Calculated properties

At the DFT-HSE06 level, a TaFeB(101̄0) slab (P6̄2m) (slab thickness = 5.1 Å) (remark: doubtful: it includes the strain energy of another functional's geometry) shows a surface energy of 2.67 J/m².
According to PBEsol+D3(BJ), the (11-20) surface of LiCaGaF6 (P312) (5.1 Å film) (remark: doubtful: it includes the strain energy of another functional's geometry) has a surface energy of 0.87 J/m².
At the DFT-r2SCAN level, a LiBa₂AlS₄(100) slab (P2₁/m) (slab thickness = 13.7 Å) shows a surface energy of 0.65 J/m².
According to DFT (LDA), a Sr₃Ca₄Zn(110) slab (P4/mmm) (slab thickness = 11.0 Å) (remark: doubtful: it includes the strain energy of another functional's geometry) has a surface energy of 0.68 J/m².
According to DFT-r2SCAN, a LaSeO₃F(010) slab (P2₁/m) (slab thickness = 11.1 Å) (remark: doubtful: the cells may differ in a second way, such as a distortion that only some of them made, so their differences needn't come from the stated change) has a surface energy of 0.42 J/m².
At the DFT-PBEsol level, an AgCuAu₂Sn₂(110) slab (Cmme) (slab thickness = 5.3 Å) shows a surface energy of 0.69 J/m².
At the DFT-r2SCAN level, a Ta₃Al₂C(001) slab (P4₁32) (slab thickness = 7.0 Å) shows a surface energy of 2.99 J/m².
At the GAM level, the (010) surface of Cr4N (Fdd2) (9.2 Å film) (remark: doubtful: it includes the strain energy of another functional's geometry) shows a surface energy of 3.16 J/m².
According to DFT-HSE06, a BaPt₂Al₂(100) slab (P4/nmm) (slab thickness = 8.9 Å) (remark: doubtful: it includes the strain energy of another functional's geometry) has a surface energy of 0.82 J/m².
At the DFT-PBEsol level, the (10-10) surface of Ta2Mo2CN (P-3m1) (13.4 Å film) shows a surface energy of 3.26 J/m².
At the r2SCAN+rVV10 level, the (11-20) surface of RbNiInCl6 (P312) (12.7 Å film) (remark: doubtful: it includes the strain energy of another functional's geometry) shows a surface energy of 0.31 J/m².
According to DFT-r2SCAN, a Sc₄FeCo₃(100) slab (I4/mmm) (slab thickness = 4.3 Å) has a surface energy of 1.47 J/m².
According to r2SCAN+rVV10, a Sc₂FePt(110) slab (P4/mmm) (slab thickness = 4.5 Å) has a surface energy of 1.90 J/m².
According to DFT (LDA), an InAl₃AsSb₃(010) slab (Cm) (slab thickness = 10.8 Å) (remark: doubtful: it includes the strain energy of another functional's geometry) has a surface energy of 0.64 J/m².
According to DFT-HSE06, a Na₃H₂I(100) slab (Immm) (slab thickness = 8.6 Å) has a surface energy of 0.26 J/m².
At the r2SCAN+D4 level, a Hg₂Zn₂S₃Te(112̄0) slab (P3m1) (slab thickness = 4.0 Å) (remark: doubtful: it includes the strain energy of another functional's geometry) shows a surface energy of 0.21 J/m².
According to r2SCAN+rVV10, a SrPdNiAl₅(010) slab (Imm2) (slab thickness = 10.8 Å) has a surface energy of 1.56 J/m².
At the DFT-HSE06 level, a UCuBi₂(100) slab (P4/nmm) (slab thickness = 6.8 Å) (remark: not the ground state; doubtful: it includes the strain energy of another functional's geometry) shows a surface energy of 0.57 J/m².
According to AM05, a Cr₃Al₄(100) slab (I4/mmm) (slab thickness = 7.5 Å) (remark: doubtful: it includes the strain energy of another functional's geometry) has a surface energy of 2.51 J/m².
According to PET-OMat-S (machine-learned potential), a Ti₄GeC₂Bi(112̄0) slab (P6̄m2) (slab thickness = 7.9 Å) has a surface energy of 1.64 J/m².
At the DFT-HSE06 level, an Au₈Zn₂Sn(001) slab (C2/m) (slab thickness = 12.8 Å) (remark: doubtful: it includes the strain energy of another functional's geometry) shows a surface energy of 0.95 J/m².
At the rMS-RPBEl level, a Mg₄IrPtSi₂(112̄0) slab (P6̄m2) (slab thickness = 10.5 Å) (remark: doubtful: it includes the strain energy of another functional's geometry) shows a surface energy of 1.25 J/m².
At the PET-OMat-S (machine-learned potential) level, a Pb₂SSe(001) slab (P4/nmm) (slab thickness = 12.3 Å) shows a surface energy of 0.12 J/m².
According to DFT-HSE06, an Al₂PAs(110) slab (I4̄2d) (slab thickness = 7.9 Å) has a surface energy of 0.89 J/m².
According to DFT-HSE06, the (110) surface of MnZn2N3 (Cmc21) (9.4 Å film) (remark: not the ground state; doubtful: it includes the strain energy of another functional's geometry) has a surface energy of 1.42 J/m².
According to HSE12, the (001) surface of Co4AgSe8 (F-43m) (5.0 Å film) (remark: doubtful: it includes the strain energy of another functional's geometry) has a surface energy of 0.76 J/m².
At the DFT-PBEsol level, a Zr₅RuFe₄(101) slab (P4/mmm) (slab thickness = 6.2 Å) shows a surface energy of 2.66 J/m².
At the r2SCAN+SOC level, the (11-20) surface of RbMgIrCl6 (P312) (9.4 Å film) (remark: doubtful: it includes the strain energy of another functional's geometry) shows a surface energy of 0.41 J/m².
At the PET-OMAD-S (machine-learned potential) level, a Ba₃In₂Bi₄(010) slab (C2/m) (slab thickness = 7.4 Å) shows a surface energy of 0.49 J/m².
At the optB88-vdW level, a Sr₂ZnGeN(010) slab (P2₁/m) (slab thickness = 3.8 Å) (remark: doubtful: it includes the strain energy of another functional's geometry) shows a surface energy of 0.74 J/m².
According to DFT-PBEsol, an Ag₂In(001) slab (Cmcm) (slab thickness = 4.8 Å) has a surface energy of 0.75 J/m².
At the DFT-r2SCAN level, a CsLiI₂(001) slab (P4/nmm) (slab thickness = 10.5 Å) shows a surface energy of 0.07 J/m².